Computed values

We ran r²SCAN on V2RhC (#194) and found that its K0 is 259 GPa.